Simulation summary

NbMoGe2Si2 (F222) by DFT-r2SCAN => mass per unit volume 7.237 g/cm^3, mean distance to the closest neighbouring atom 2.558 Å, unit cell dimension a 4.786 Å, b 8.629 Å, length of lattice vector c 8.673 Å, average Nb-site bond length (14 nearest neighbors) 2.891 Å